formula  symmetry  system  theory  remark  result
gas-phase reaction SbCl3(PH3) → SbCl3 + PH3  -  -  ωB97M-V//PBE0-D3(BJ)  not checked against measurements; a ligand is only loosely held  reaction enthalpy for bond cleavage at 298 K 14.3 kJ mol⁻¹; reaction Gibbs free energy at 298 K and 1 bar -20 kJ mol⁻¹; reaction Gibbs free energy at 500 K and 1 bar -45 kJ mol⁻¹; reaction Gibbs free energy at 700 K and 1 bar -70 kJ mol⁻¹
KNbO3(001) thin-film capacitor (polar tetragonal P4mm phase) with Ni-terminated NiAl(001) electrodes at zero bias (short circuit)  -  thickness 17 cation planes, terminated by NbO2, NiAl in the CsCl structure strained to match the ferroelectric, abrupt junctions, single-domain state  PBEsol with a finer k-mesh on r²SCAN+rVV10 geometries  the same calculation in HSE06 missed its lab check; sensitive to the k-mesh; carriers spilled into the film in r2SCAN+rVV10, so barriers and fields reflect a pinned band edge, not the interface  Φ_n (P pointing away from the interface) -0.01 eV; electron injection barrier at the electrode to which the polarization points -0.34 eV; Schottky barrier for holes Φ_Bp (P away from the contact) 1.56 eV; hole barrier Φ_h at the interface with positive bound polarization charge 1.89 eV
gas-phase dissociative electron attachment e⁻ + AlH2(OiPr) → AlH2⁻ + OiPr  -  -  PBE0-D3(BJ)//ωB97X-D3(BJ)  not checked against measurements  0 K thermochemical limit for the reaction 3.73 eV
intermetallic CaPtSn  No. 62  r²SCAN geometry, b < a < c setting  r²SCAN + Boltzmann transport with a constant relaxation time  this method missed its lab check on Hall coefficients for a constant mean free path; the mean Hall coefficient's sign depends on the scattering that is assumed  ordinary R_H (B ∥ a, B → 0, 295 K) 4.49 ×10⁻¹⁰ m³/C; ordinary low-field Hall coefficient R_H for B ∥ b at 295 K (negative for electrons) -2.82 ×10⁻¹⁰ m³/C; weak-field ordinary Hall constant at 295 K for a c-axis field (positive if hole-like) -0.349 ×10⁻¹⁰ m³/C; orientationally averaged weak-field ordinary Hall coefficient at 295 K 0.441 ×10⁻¹⁰ m³/C
reaction Al(iPr-amd)Cl2* → Al(iPr-amd)Cl* + Cl* on Al/Co-terminated CoAl(110)  -  iPr-amd: N,N'-diisopropylacetamidinate  rev-vdW-DF2  this method puts whole depositions too far uphill; the program warned about an electronic state  reaction energy E_rxn, non-interacting separate adsorbates -0.68 eV
Ar–Cs pair (neutral atoms, isolated)  -  lowest state found, referenced to the free atoms  scalar-relativistic MP2  not checked against measurements  E_int at R = 0.9 Å 275.9 eV; E_int at R = 1 Å 193.7 eV; E_int at R = 1.1 Å 137.0 eV; E_int at R = 1.2 Å 96.73 eV; E_int at R = 1.3 Å 68.98 eV; E_int at R = 1.4 Å 50.36 eV
germanium-doped Hf0.5Zr0.5O2, antipolar orthorhombic phase (Pbca), dopant concentration 6.25% of cation sites  -  film constrained in plane to the (001) net of the polar phase, biaxially strained by +1%, own lowest-energy orientation, alloy modeled by one Hf15Zr15Ge2O64 SQS  r²SCAN+rVV10  not checked against measurements  total energy relative to the ferroelectric orthorhombic (Pca2_1) film 22.3 meV per formula unit
antipolar Pbca phase of Hf0.5Zr0.5O2 with Gd substituted on 6.25% of the cation sites and 1.56% of the O sites vacant for charge compensation  -  film constrained in plane to the (111) net of the polar phase, biaxially strained by +1%, own lowest-energy orientation, alloy modeled by one Hf15Zr15Gd2O63 SQS  DFT (PBEsol)  not checked against measurements; 4f levels left out  computed E_g (counting any defect levels) 3.58 eV
H/Si(110) (1 H on each first-layer Si)  -  reaction Si-H* + SnCl4 → Si-Cl* + SnHCl3, in-plane cell area 1.25 nm²  r²SCAN+rVV10  -  d_Si-Cl (new bond, product state) 2.09 Å
clean NiAl(110) slab  -  C atom (bonded to 3 H and C; one of 2 alike) of intact adsorbed AlMe2(OiPr), surface coverage 1.08 nm⁻²  r²SCAN ΔSCF on r²SCAN+rVV10 geometries  not checked against measurements  core-level C 1s binding-energy shift (relative to C bonded to 3 H and C in gaseous AlMe2(OiPr), after adding the adsorbate-free surface's work function) -0.92 eV; initial-state part of the C 1s shift (relative to C bonded to 3 H and C in gaseous AlMe2(OiPr), after adding the adsorbate-free surface's work function) 0.76 eV; final-state (screening) part of the C 1s shift (relative to C bonded to 3 H and C in gaseous AlMe2(OiPr), after adding the adsorbate-free surface's work function) -1.68 eV
amorphous oxide with a metal composition of In:Ga:Zn = 2:1:1  -  O atom (of those within 4 Å) whose 1s level changes most at an O vacancy holding one H (charge -1; with two electrons trapped on metals)  LAK ΔSCF on r²SCAN geometries  not checked against measurements; a learned potential made the glass; without the cell's charged background, about 0.2 eV higher per unit of positive charge; most sites may ionize in a larger cell; some sites aren't minima in HSE06; some sites include a lasting rearrangement of the glass; most sites are probably less stable than at charge +1  ΔE_B(O 1s) relative to the O average in the defect-free film (mean of 17 sites) -0.14 eV; lowest O 1s core-level shift among 17 sites, relative to the mean O 1s binding energy of the defect-free film -1.01 eV; O 1s chemical shift with respect to the average O 1s binding energy in the defect-free film, highest of 17 sites 0.58 eV; ΔBE(O 1s) vs. the defect-free film's O mean, avg. of the 4 sites bonded to 2 In + 1 Ga 0.12 eV; avg. ΔBE(O 1s) (3 sites bonded to 3 In, vs. mean O BE of the defect-free film) -0.79 eV
amorphous Al2O3 with 7.2 OH per nm²  -  reaction O-H* + AlMe2(OiPr) → O-AlMe(OiPr)* + CH4 (AlMe2(OiPr) = isopropoxodimethylaluminium), 1.11 nm² cell  r²SCAN+rVV10  one patch of a glass that a learned potential made; the slab has a lower form  QTAIM charge of the reacting Al atom at the transition state 2.48 e; QTAIM charge of the reacting C atom at the transition state -0.66 e
hydrogen-transfer step H2O* + Me-amd* → OH* + HMe-amd* over Ru(10-11)  -  HMe-amd: N,N'-dimethylacetamidine, Me-amd: N,N'-dimethylacetamidinate  RPBE//rev-vdW-DF2  -  energy barrier measured from the isolated adsorbed reactants 0.59 eV
the aqueous conversion of [CeF3(OH)(H2O)2]⁻ (trigonal prismatic, doublet) to [CeF3(OH)(H2O)2]⁻ (octahedral, doublet)  -  -  ωB97M-V/SMD//B3LYP-D4 with 12 explicit outer waters and a learned potential's vibrations  not checked against measurements; unsure by about 10 kJ/mol  standard Gibbs energy change (ΔG°, 25 °C) 7.0 kJ mol⁻¹
tetragonal (P42/nmc) ZrO2 with C on 3.12% of the cation sites  -  stress-free, one quasi-random Zr31CO64 cell  hybrid DFT (HSE06)  not checked against measurements; the tetragonal cell is distorted, and is tetragonal only on average; the cell is held, and may deform if free  mean electronic dielectric constant 4.61
germanium (Ge)  -  C at an interstitial site (C(i)), most stable configuration of each charge state  DD-r²SCAN  the spin is unsure  defect relaxation volume for q = 0 13.2 Å3; minimum dE_f/dε over defect orientations for biaxial tensile strain in the (001) plane, charge state 0 -156 meV/%; upper bound over defect orientations of the formation energy change per unit tensile biaxial strain in the (001) plane, defect charge 0 76 meV/%; lowest slope of formation energy vs. tensile strain among defect orientations, uniaxial stress along [110], charge 0 -81 meV/%; strain sensitivity of the defect formation energy under [110] uniaxial tensile stress, signed maximum over orientations (q = 0) 80 meV/%
gaseous PdF2  -  name: palladium difluoride  binary-encounter-Bethe (BEB) theory on Hartree-Fock orbitals with an ωB97M-V threshold  not checked against measurements; Hartree-Fock's electronic state may differ from DFT's; a ground state's spin is unsure  peak electron-impact total ionization cross section (TICS) 6.13 Å²; electron energy at the ionization cross section maximum 114 eV
AlEt3 adsorbed on hydroxylated anatase TiO2(001), with 4.7 terminal OH per nm²  -  molecular adsorption, coverage 0.78 nm⁻²  r²SCAN+rVV10  not checked against measurements; the real surface's reconstruction is left out; counts from the monomer, though the vapour can be largely dimers  adsorption energy, defined as E(adsorbate/surface) − E(surface) − E(free adsorbate) -1.48 eV
gas-phase reaction [Cd(OtBu)2]2 → 2 Cd(OtBu)2  -  -  PBE0-D3(BJ)  not checked against measurements  reaction enthalpy for dissociation at 298 K 157.4 kJ mol⁻¹; reaction entropy at 298 K and 1 bar 207 J/(mol K)
amorphous HfO2 with 6.7 OH per nm²  -  reaction [C6H5N]H* + Hf(OtBu)4 → [C6H5N]Hf(OtBu)3* + tBuOH (Hf(OtBu)4 = tetrakis(tert-butoxo)hafnium) at a full inhibitor layer of aniline (bound by aniline + OH* → C6H6N* + H2O; 4.2 per nm²), 1.19 nm² cell  HSE06-D3(BJ)//r²SCAN+rVV10  not checked against measurements; from a constrained structure, not a true saddle; one patch of a glass that a learned potential made; the products lie above the transition state  transition-state energy relative to the separated reactants 2.06 eV
amorphous SiO2 with 4.1 Si-CH3 groups/nm²  -  Al atom (in C4H10Al; bonded to 2 C, and to O of the surface) of reacted AlEt3 (split into C4H10Al (on O) and C2H5 (on Si)), surface coverage 0.69 nm⁻²  PBEsol ΔSCF on r²SCAN+rVV10 geometries  its lab check passed, but had no case like this; one small patch, and a learned potential made the glass; its calibration, in a metal, may not carry over; other products may be lower  binding energy E_b of the aluminum 2p3/2 level with respect to the vacuum level of the surface without adsorbates (calibrated to one measured line) 79.03 eV
InGaZnO4 (amorphous, low density, 4.75 g/cm³)  -  H atom (of a hydroxyl; nearest O at 0.992 and 1.73 Å; its O has Zn at 1.90 Å (which has 4 O), In at 2.12 Å (5 O)) at interstitial H (charge -1; as a hydroxyl; nearest metals Zn at 2.5 Å, In at 2.7 Å, In at 2.7 Å, Ga at 2.9 Å and Ga at 3.6 Å)  LAK on r²SCAN geometries  such values missed their lab check, which had only other elements; a learned potential made the glass; it may ionize in a larger cell; metals trap two of the electrons, and in HSE06 such forms are almost never as stable as charge +1  ²H quadrupole coupling C_Q (eQV_zz/h) 0.210 MHz; quadrupole asymmetry parameter η 0.11
hexagonal lanthana  No. 164  Mn incorporated on the La sublattice (Mn(La)), total spin moment of 1 μB in the +3 charge state and 2 μB in the +2 charge state  DD-r²SCAN  the spin is unsure; may be a broken-symmetry spin state; the host itself traps this carrier about as well  (3+/2+) CTL above the VBM 1.03 eV; (3+/2+) CTL below the CBM 5.01 eV
hydrolytic Si–N scission mediated by aqueous H3PO4 in a Si(OH)3-NH2 cluster representing silicon nitride  -  with 3 extra explicit water molecules and 1 M etchant, via an associative route  r²SCAN-D4/SMD//B3LYP-D4  this method missed its lab check; the change with temperature is unreliable; ωB97M-V's Si-N barriers are far below those from measured etch rates  base-10 logarithm of the per-bond Eyring rate in s⁻¹ at 80 °C and an etchant concentration of 1 mol L⁻¹ 5.9; base-10 logarithm of the per-bond Eyring rate in s⁻¹ at 160 °C and an etchant concentration of 1 mol L⁻¹ 7.2
bare W(110)  -  MoCl5 adsorbed on a full inhibitor layer of diethyl sulfide (bound by Et2S → C2H5S* + C2H5*; 2.7 per nm²), less one molecule per cell,, 1.48 nm² cell, gas at 10 Pa  transition-state theory on r²SCAN+rVV10  not checked against measurements; the inhibitors move aside, over an unknown barrier; with estimated vibrations  log10 of the equilibrium fractional coverage of the molecular (non-dissociated) precursor state at 400 °C, ignoring its reactions 0.0
defect complex of an oxygen vacancy and an added hydrogen atom near the a-SiO2/a-InGaZnO4 heterointerface  -  at a depth of 0.7 Å in amorphous InGaZnO4 from interface 2  HISS  one site in one model; a lower structure may be missing; not checked against measurements  E_bind of H (isolated-atom reference, positive = stable against loss of the atom), E_F at the amorphous InGaZnO4 CBM 2.52 eV
wurtzite AlN  P63mc  P on Al's site, charge +1, spin 1/2, about Cs symmetry, nucleus: P with 4 N at 1.75 to 1.84 Å, part of the defect and with the most spin  hybrid DFT (HSE06)  this charge is never the stable one  Voronoi spin population of the atom 0.370 electrons; spin-up minus spin-down s occupation in the atom's PAW sphere 0.047 electrons; local p-channel spin population (PAW-sphere projection) 0.129 electrons; d-orbital spin population in the atom's PAW sphere 0.058 electrons
first transition state in the aqueous cleavage of the Si-Cl bond of Si(OH)3-Cl by HF2⁻  -  3 further explicit waters, etchant at 1 mol/L, associative path; at this point: Si-F forms and H transfer  ωB97M-V/SMD//B3LYP-D4  -  Wiberg index of the scissile Si–Cl bond to the leaving group 0.68; IAO atomic charge at the Si centre 1.77 e; charge of the departing Cl atom in the intrinsic atomic orbital basis -0.50 e; Wiberg bond index of the forming Si–F bond 0.24
amorphous oxide with a metal composition of In:Ga:Zn = 4:2:3  -  Ga atom (neighbours O at 1.81, 1.86 and 1.92 Å; nearest metal In at 2.92 Å; 1.68 Å from the defect) with the most spin in its sphere at an O vacancy (charge +1; the missing O was bonded to 1 In, 1 Ga and 1 Zn; nearest metals Ga at 1.7 Å, Zn at 1.9 Å, In at 2.1 Å, In at 3.2 Å and Ga at 3.3 Å)  LAK on r²SCAN geometries  not checked against measurements; a learned potential made the glass; the isotropic part lacks core polarization; this form is never the stable one in HSE06  isotropic ⁶⁹Ga hyperfine interaction A_iso 2317 MHz; smallest-magnitude ⁶⁹Ga A-tensor principal value 2241 MHz; principal value of A(⁶⁹Ga) with the second-largest magnitude 2242 MHz; largest-magnitude principal value of the ⁶⁹Ga hyperfine tensor 2470 MHz
Al at the Σ13 (431)[-111] symmetric tilt grain boundary in bcc Mo  -  0.99 solute atoms per nm²  DFT (PBEsol)  the same calculation in r2SCAN missed its lab check  segregation energy at the most favorable segregation site, referenced to the lowest-energy bulk Mo site (negative means segregation is favorable) -0.10 eV
polar orthorhombic (Pca21) ZrO2 with Sc on 6.25% of the cation sites and compensating vacancies on 1.56% of the O sites  -  (111) film, -3% biaxial strain, Zr30Sc2O63 SQS cell, homogeneous polarization switching with polar and spacer layers interchanged  DFT (PBEsol)  the same calculation in r2SCAN+rVV10 missed its lab check; real films switch at far lower fields  ideal coercive field from the steepest point of the switching energy profile, forward 11.4 MV/cm; intrinsic coercive field from max. dE/dP along the path, backward switching 8.7 MV/cm
cyclic surface species [CH2CH2CH2CH2CH2CH] on the Si termination of Mo5Si3(110)  -  -  optB88-vdW//rev-vdW-DF2  the same calculation in rev-vdW-DF2 missed its lab check  formation energy ΔE_f with respect to gaseous CH4 and H2 3.63 eV